With r2SCAN, we obtain for the neutral V_Si defect in LaRuSi2 in P21/m a vacancy-induced change in total magnetic moment of 0.00 Bohr magnetons.
With r2SCAN, we obtain for the neutral V_N defect in Ti6O2N in P-31m a vacancy-induced change in total magnetic moment of 0.00 Bohr magnetons.
Calculations on the neutral V_O defect in YCr(BO3)2 in R-3 with r²SCAN+U yield a vacancy-induced change in total magnetic moment of 0.00 Bohr magnetons.
Calculations on a neutral O vacancy in Tl2SnO3 in Pnma with HSE06 yield a vacancy-induced change in total magnetic moment of 0.00 Bohr magnetons.
Calculations on the neutral V_In defect in InSb2Te4 in R-3m with r²SCAN+rVV10 yield a vacancy-induced change in total magnetic moment of 0.00 Bohr magnetons.
With r2SCAN, we obtain for the neutral V_Ga defect in MgGa2GeN4 in I-42m a vacancy-induced change in total magnetic moment of 3 Bohr magnetons.
Calculations on a neutral O vacancy in NiPtO2 in R-3m with r2SCAN yield a vacancy-induced change in total magnetic moment of 0.14 Bohr magnetons.
With r2SCAN, we obtain for the neutral V_Co defect in L21 Co2MnAl a vacancy-induced change in total magnetic moment of 1.95 Bohr magnetons.
Calculations on the neutral V_O defect in BaCu3O4 in Cmmm with r2SCAN yield a vacancy-induced change in total magnetic moment of 0.00 Bohr magnetons.
Calculations on the neutral V_Cr defect in CrRhAs in P-62m with r2SCAN yield a vacancy-induced change in total magnetic moment of 4.31 Bohr magnetons.
With r2SCAN, we obtain for the neutral V_Cu defect in CuCd2InS4 in Pmn21 a vacancy-induced change in total magnetic moment of 0.00 Bohr magnetons.
With r2SCAN, we obtain for the neutral V_Cd defect in Cd2ZnTe2Se in Cmc21 a vacancy-induced change in total magnetic moment of 0.00 Bohr magnetons.